Simulation summary

formula	symmetry	system	theory	theoretical energy band gap [eV]
La3In4Cl	I4/mcm	-4.5% biaxial strain in the (100) plane, other dimensions held	PBEsol	0.00
HfO8Zr3	P-4m2	-	optB88-vdW	4.11